[r2SCAN] La3NiSn in P63/mmc: plasma energy ħω_p = 2.73 eV, r.m.s. Fermi speed = 2.52 ×10⁵ m/s, interconnect figure of merit ρλ = 18.7 ×10⁻¹⁶ Ω m², min. plasma freq. = 2.16 eV, ωp,max = 3.62 eV, ρλ along the most favorable axis = 11.8 ×10⁻¹⁶ Ω m²